formula, system, theory, remark, result
gas-phase dissociative ionization e⁻ + LaCl2(NMe2) → LaCl2⁺ + NMe2 + 2 e⁻, -, r²SCAN-D4//ωB97X-D3(BJ), not checked against measurements, thermodynamic energy threshold E_thr at 0 K 9.41 eV
3C-SiC (F-43m) with P on 3.7% of the Si sites (1.8×10²¹ cm⁻³), "periodic array of neutral dopants, at the undoped r2SCAN lattice, no spin-orbit coupling", r²SCAN, not checked against measurements, "band velocity at the Fermi surface normalized to the undoped band's (corrected for the dopant array's band folding) 0.99; spectral weight of the band crossing EF after unfolding 98 %; P contribution to the band at the Fermi level 6.0 %; projected weight of the undoped band on the atom to be replaced, at the Fermi surface 2.6 %"
antipolar orthorhombic (Pbca) Hf0.5Zr0.5O2 with N on 9.38% of the anion sites and compensating vacancies on 4.69% of the O sites, "stress-free, one quasi-random Hf16Zr16O55N6 cell", r²SCAN+rVV10, -, effective coordination number of Hf 6.6; mean Hf bond length 2.132 angstrom; effective coordination number of Zr 6.4; mean Zr bond length 2.146 angstrom; effective coordination number of O 3.4; mean O bond length 2.137 angstrom
free-standing fluorite (Fm-3m) CeO2(111) slab with 5 cation layers, pristine surface, one-shot HSE06 on r²SCAN+rVV10 orbitals and geometries, not checked against measurements; one-shot gaps come out too wide in this compound; the k-mesh can miss a band edge, electron affinity averaged over both surfaces 2.74 eV; calculated band gap Eg (counting any surface states) 4.41 eV
am-Ga2O3, "Ga atom (bonded to 5 O; 3.87 Å from the defect) at interstitial H (charge -1; as a hydroxyl; nearest metals Ga at 2.6 Å, Ga at 2.6 Å, Ga at 2.8 Å, Ga at 2.9 Å and Ga at 3.1 Å)", r²SCAN, "not checked against measurements; a learned potential made the glass; metals trap two of the electrons, and in HSE06 such forms are almost never as stable as charge +1; includes a lasting rearrangement of the glass; without the cell's charged background, about 0.2 eV higher per unit of positive charge; with the core hole its sign may differ", "Ga 1s binding energy shift in the initial-state approximation, relative to the Ga mean in the pristine film 0.10 eV; initial-state Ga 1s core-level shift (CLS) from the same atom's binding energy in the pristine structure 0.07 eV"
low-density amorphous InGaZnO4 (4.75 g/cm³), "Zn atom (bonded to 4 O; 3.83 Å from the defect) at interstitial H (charge -1; as H on metal; nearest metals Ga at 1.6 Å, In at 2.6 Å, Zn at 2.7 Å, In at 3.4 Å and Ga at 3.6 Å)", r²SCAN, such values missed their lab check; a learned potential made the glass; usually not the lowest form at this charge, QCC C_Q for Zn-67 23.7 MHz; ηQ 0.40
"dissociative (e,2e) ionization of gas-phase Si(OH)3 to OH⁺ and neutral Si(OH)2", -, r²SCAN-D4//ωB97X-D3(BJ), not checked against measurements, thermodynamic energy threshold E_thr at 0 K 16.59 eV
"dissociative (e,2e) reaction of gas-phase LaCl2 leading to neutral LaCl and the Cl⁺ ion", -, r²SCAN-D4//ωB97X-D3(BJ), not checked against measurements; a ground state's spin is unsure, thermodynamic energy threshold E_thr at 0 K 18.24 eV